Simulation summary

According to r²SCAN+rVV10, a free-standing (111) slab of polar orthorhombic (Pca21) ZrO2 with 5 cation layers (c as the polar axis, uptake of 1 H2O per surface plus transfer of 1 H⁺ from the positive to the negative surface, cell area 46 Å²) (remark: not checked against measurements) has a d_avg(OH–cation) for 2-fold coordination at the positive polar surface of 2.27 angstrom and a ⟨q_Bader⟩ for OH coordinated by 2 cations on the positive polar face of -0.70 e.